Simulation summary

AgLiCu2Y4C2 (space group I4/mmm) by LDA (remark: doubtful: it includes the strain energy of another functional's geometry) => E_mix (ref. Y2CuAgC and Y2CuLiC, both P4/mmm) -5.892 meV per atom